Simulation summary

vdW-DF-C09 predicts that Cd2SSe (P4/mmm) has a calculated band gap of 0.00 eV.